compound & system & functional & Nb-C distance (breaking bond) [Å] & Nb-C Mayer bond order (breaking bond) & H-O distance (breaking bond) [Å] & H-O Mayer bond order (breaking bond) & Nb-O distance (forming bond) [Å] & Nb-O Mayer bond order (forming bond) \\
\hline
transition state of the gas-phase protolysis NbH3Cp2 + HCOOH → NbH3(HCOO)Cp + CpH & on the singlet potential energy surface & ωB97X-D3(BJ) & 2.64 & 0.70 & 1.29 & 0.34 & 2.11 & 0.44 \\